Calculated properties

At the HSE06 level, Sr on La's site in rhombohedral LaAlO3 [R-3c] (net spin 1 μB at charge 0 and 0 μB at charge -1) shows a (0/-) charge transition level above the VBM of 0.22 eV and a (0/-) charge transition level below the CBM of 5.24 eV. At the PBEsol on r²SCAN geometries level, an extra Ni atom in amorphous GeSe (mean over cells' lowest sites) (remark: not checked against measurements; a learned potential made the glass) shows a (0/-) charge transition level above the VBM of 0.63 eV. At the DD-r²SCAN level, interstitial H in Cu2O [Pn-3m] (net spin 1 μB at charge 0 and 0 μB at charge -1, in a metastable form at charge 0) shows a (0/-) charge transition level above the VBM of 1.01 eV and a (0/-) charge transition level below the CBM of 1.13 eV. According to DD-RSH-CAM, B_O in B-tantalum pentoxide (site 8f (2 × Ta, mean bond length 1.92 Å)) (remark: a charge may not be stable) has a (-/2-) charge transition level above the VBM of 4.89 eV, a (-/2-) charge transition level below the CBM of 0.75 eV, a (2-/3-) charge transition level above the VBM of 5.37 eV and a (2-/3-) charge transition level below the CBM of 0.27 eV. According to r²SCAN with HSE06 band edges + a polaron self-interaction correction, Br_O in HfZrO4 (HZO) [#4] (ordered alloy structure, 2a position with a local environment of 2 Zr, 1 Hf and 1 O, site–neighbour distances averaging 2.21 Å) (remark: the host's gap may be too narrow; the carriers probably lie mostly on the host's atoms; this method missed its lab check) has a (+/0) charge transition level above the VBM of 4.75 eV and a (+/0) charge transition level below the CBM of 0.95 eV. At the HISS level, the Mg_C–V_C pair in diamond (carbon) (total spin moment of 1 μB in the +1 charge state and 0 μB in the 0 charge state) (remark: the spin is unsure; may be a broken-symmetry spin state; this method missed its lab check) shows a (+/0) charge transition level above the VBM of 0.57 eV and a (+/0) charge transition level below the CBM of 5.45 eV. At the HSE06 on r²SCAN geometries level, an additional cobalt atom in the amorphous MgAl2O4 matrix (most stable site in each amorphous cell, cell-averaged) (remark: not checked against measurements; a learned potential made the glass) shows a (3+/2+) charge transition level above the VBM of 0.23 eV, a (2+/+) charge transition level above the VBM of 3.12 eV and a (+/-) charge transition level above the VBM of 4.44 eV. At the HSE06 level, Si_La in hexagonal lanthanum oxide (total spin moment of 0 μB in the +1 charge state and 1 μB in the 0 charge state) (remark: one charge is never the lowest (negative U); depends on the cell's size) shows a (+/0) charge transition level above the VBM of 4.74 eV and a (+/0) charge transition level below the CBM of 0.50 eV. At the r²SCAN level, one N atom replacing one O atom in amorphous Ga-Zn oxide (Ga:Zn atomic ratio 1:1) (O site, originally CN = 4 with r(Ga–O) = 1.85, 1.89 Å and r(Zn–O) = 2.12, 2.25 Å) (remark: a learned potential made the glass; not checked against measurements, and a related check on crystals missed; one site in one model) shows a (+/-) charge transition level above the VBM of 0.33 eV. According to r²SCAN with HSE06 band edges, Cd_B in Al7BN8 [#8] (chemically ordered alloy) (remark: the host's gap may be too narrow; this method missed its lab check) has a (0/-) charge transition level above the VBM of 1.01 eV and a (0/-) charge transition level below the CBM of 4.07 eV. At the PBEsol on r²SCAN geometries level, an additional titanium atom in the amorphous Al3O3N matrix (most stable site in each amorphous cell, cell-averaged) (remark: not checked against measurements; a learned potential made the glass) shows a (4+/3+) charge transition level above the VBM of 1.64 eV. According to HSE06, the Au_Si–Li_i pair in diamond cubic silicon (total spin moment of 2 μB in the 0 charge state and 1 μB in the -1 charge state) (remark: the spin is unsure) has a (0/-) charge transition level above the VBM of 0.73 eV and a (0/-) charge transition level below the CBM of 0.41 eV. At the r²SCAN level, Cu_Al in sapphire (alumina) (total spin moment of 2 μB in the 0 charge state and 1 μB in the -1 charge state) (remark: this method missed its lab check) shows a (0/-) charge transition level above the VBM of 2.36 eV and a (0/-) charge transition level below the CBM of 4.79 eV. At the HISS level, the Hf_In–W_In pair in InGaZnO4 (IGZO) [#10] (ordered cations, on the In site with 6 O neighbours (mean 2.19 Å) and the In site with 6 O neighbours (mean 2.19 Å), spin 1 μB at q = +3 and 2 μB at q = +2, metastable configuration at q = +3) (remark: the pair isn't bound at some charges; this method missed its lab check) shows a (3+/2+) charge transition level above the VBM of 2.70 eV and a (3+/2+) charge transition level below the CBM of 1.34 eV. According to HSE06 + a hydrogenic model with r²SCAN's band mass, F_O in MgZnO2 [#26] (chemically ordered alloy, host site 2a with 2 Mg/2 Zn coordination, d_avg = 1.98 Å) (remark: the host's gap may be too narrow; this method missed its lab check) has a (+/0) charge transition level above the VBM of 3.78 eV and a (+/0) charge transition level below the CBM of 0.08 eV. According to r²SCAN, the Be_Ga–C_O pair in monoclinic gallium oxide (minimum-energy configuration at every charge state) (remark: its two charges lie on unlike sites or axes; not checked against measurements) has a (3+/+) charge transition level above the VBM of 1.99 eV, a dε(+3/+1)/dP, referenced to the VBM of -3 meV/GPa and a pressure dependence of the (+3/+1) level depth below E_C, d(E_C − E_T)/dP of 48 meV/GPa. At the r²SCAN with HSE06 band edges level, Mo_i in Zn4SeS3 [#215] (chemically ordered alloy) (remark: a lower state may be missing; less sure for a partly filled d or f shell; an unsure finite-size correction; the host's gap may be too narrow) shows a (3+/2+) charge transition level above the VBM of 0.80 eV and a (3+/2+) charge transition level below the CBM of 2.24 eV. At the DD-r²SCAN level, the V_Te–V_Te pair in zinc-blende cadmium telluride [#216] (minimum-energy configuration at every charge state) (remark: the pair may not be bound; not checked against measurements) shows a (4+/2+) charge transition level above the VBM of 0.41 eV, a dε(+4/+2)/dP, referenced to the VBM of -192 meV/GPa and a pressure dependence of the (+4/+2) level depth below E_C, d(E_C − E_T)/dP of 275 meV/GPa. At the r²SCAN level, Rh_Ga in cubic gallium phosphide (minimum-energy configuration at every charge state) (remark: the spin is unsure; not checked against measurements) shows a (+/0) charge transition level above the VBM of 0.42 eV, a dε(+1/0)/dP, referenced to the VBM of -14 meV/GPa and a pressure dependence of the (+1/0) level depth below E_C, d(E_C − E_T)/dP of -5 meV/GPa. At the DD-RSH-CAM + a hydrogenic model with r²SCAN's band mass level, Bi_Sn in alpha-tin monoxide [#129] (remark: an unsure finite-size correction; spin-orbit coupling matters here, and is left out; the host's gap may be too wide; this method missed its lab check) shows a (+/0) charge transition level above the VBM of 0.55 eV. At the r²SCAN+rVV10 with HSE06 band edges level, F_Te in BiSbTe3 [#10] (ordered alloy, 1e, local environment 2Sb+4Bi, average bond 3.23 Å) (remark: an unsure finite-size correction; spin-orbit coupling matters here, and is left out; this method missed its lab check) shows a (+/-) charge transition level above the VBM of 0.44 eV and a (+/-) charge transition level below the CBM of 0.16 eV. At the HSE06 on r²SCAN geometries level, an additional titanium atom in the amorphous Si2N2O matrix (most stable site in each amorphous cell, cell-averaged) (remark: not checked against measurements; a learned potential made the glass; the guest binds to a flaw of the glass in some cells) shows a (3+/2+) charge transition level above the VBM of 0.23 eV, a (2+/+) charge transition level above the VBM of 1.35 eV and a (+/0) charge transition level above the VBM of 2.91 eV. According to r²SCAN+rVV10+SOC, Ga substitutional at the Mo site of freestanding single-layer 2H-MoTe2 (remark: such values missed their lab check) has a (+/0) charge transition level above the VBM of -0.10 eV, a (+/0) charge transition level below the CBM of 1.14 eV, a (+1/0) charge transition level relative to the vacuum level of -5.05 eV, a (0/-) charge transition level above the VBM of 0.57 eV, a (0/-) charge transition level below the CBM of 0.46 eV and a (0/-1) charge transition level relative to the vacuum level of -4.37 eV. According to HSE06, Rh_In in InAl3P4 [#215] (chemically ordered alloy) (remark: less sure for a partly filled d or f shell; the host's gap may be too narrow) has a (+/0) charge transition level above the VBM of 0.78 eV, a (+/0) charge transition level below the CBM of 1.63 eV, a (0/-) charge transition level above the VBM of 1.18 eV and a (0/-) charge transition level below the CBM of 1.22 eV.